Simulation summary

An O atom (bonded to 1 In, 1 Ga and 2 Zn; 3.68 Å from the defect) at interstitial H (charge +1; as a hydroxyl; nearest metals Zn at 2.5 Å, Zn at 2.5 Å, In at 2.6 Å, In at 2.8 Å and In at 3.1 Å) in amorphous InGaZnO4 was studied in HSE06 on r2SCAN geometries (remark: such values missed their lab check; a learned potential made the glass; includes a lasting rearrangement of the glass), where its ¹⁷O quadrupolar coupling constant C_Q equals 3.45 MHz.